* B₆Ca (Pm3̄m): revPBE+D3 length of lattice vector a 4.109 angstrom [measured: a = 4.15 Å (B6Ca type (D21))]